Computed values

With DFT-r2SCAN, we obtain for Zr2CN in P4/mmm, #123 a density of electronic states g(E) within roughly 0.2 eV on either side of the Fermi level of 0.238 states/eV per atom and a ⟨vF⟩ of 8.469 10⁵ m/s.
With DFT-PBEsol, we obtain for PtPdCd2 in C2/m a density of electronic states g(E) within roughly 0.2 eV on either side of the Fermi level of 0.475 states/eV per atom and a ⟨vF⟩ of 6.348 10⁵ m/s.
With DFT (LDA), we obtain for In2Al2P3Sb in Amm2 (Ima2 order) (remark: doubtful: it includes the strain energy of another functional's geometry) an energy relative to the Cmm2 ordering of 8.504 meV atom⁻¹.
With DFT-PBEsol, we obtain for Zn4MgO5 in C2/m, #12 (+2.25% strain along the [001] axis, no transverse cell relaxation) (remark: doubtful) a direction-averaged hole mass mh (harmonic mean) of 0.874 mₑ.
Calculations on PtCo6Fe in P4/mmm, #123 ((110) plane strained biaxially by +1.5%) with DFT-PBEsol yield a density of electronic states g(E) within roughly 0.2 eV on either side of the Fermi level of 1.154 states/eV per atom, a spin polarization near the Fermi level of -66.75 %, a maximum local spin moment of 2.576 Bohr magnetons, a strain energy per atom of 6.779 meV atom⁻¹ and an average in-plane stress (σxx + σyy)/2 (tensile > 0) of 6.504 GPa.
With r2SCAN+D3(BJ), we obtain for a 2D slab of Sb2STe2 (biaxial in-plane strain ε = +1.5%) (remark: doubtful) a conduction band minimum below the vacuum level of 4.16 eV.
Calculations on Ta3Hf2C5 in C2/m, #12 with DFT-PBE yield a formation energy from the elements of -0.81 eV per atom.
With DFT (LDA), we obtain for AlGa3N4 in P3m1, #156 (+1% biaxial (0001) strain at constant perpendicular cell length) a CBM effective mass of 0.22 mₑ.
With MACE-MPA-0 (machine-learned potential), we obtain for HgPbS2 in R-3m, #166 (1 GPa) a volume of 23.6 Å^3/atom.
With DFT-PBE, we obtain for Mg7CaGe4 in P-43m, #215 (lattice fixed to that of CaMg7Si4) a computed energy gap of 0.46 eV.
Calculations on In2Mg3GeO8 in Cm, #8 (lattice fixed to that of Cd3In2GeO8) with DFT-PBEsol yield an average nearest-neighbor distance of 2.043 Å and a mean radius of the first coordination shell around the magnesium site of 2.124 Å.
Calculations on AlAuO3 in C2/c, #15 with SevenNet-l3i5 (machine-learned potential) yield a formation energy from the elements of -1.30 eV per atom.